Compound; Method; Closest Ni contact distance at the base of the step [Å]; Bader partial charge at the base of the step [e]; Size of the Hirshfeld local spin moment at the step foot [μB]
single Bi adatom at an A step (with a square microfacet) of Ni(111); RPBE; 2.68; 0.27; 0.02